Simulation summary

| Compound | System | Functional | Remark | Result |
|---|---|---|---|---|
| HCOO on N(CH₃)₂/Mo(110) at a precoverage of 4.5 N(CH₃)₂/nm² | 1.12 nm² cell | RPBE//rev-vdW-DF2 | the same calculation in rev-vdW-DF2 missed its lab check on clean surfaces; the layer rearranges into a higher form than its reference, and a lower one may exist; an adsorbed state may be short-lived | ΔE_f (vs. H₂O(g), CH₄(g), H₂(g)) 2.15 eV; change in adsorbate binding energy from the clean surface (positive = weakened, negative = strengthened) 1.17 eV |
| NH₂* on Al/Cu-terminated θ-CuAl₂(101) | - | RPBE//rev-vdW-DF2 | the same calculation in rev-vdW-DF2 missed its lab check | E_form using NH₃ gas and H₂ gas as references -0.57 eV |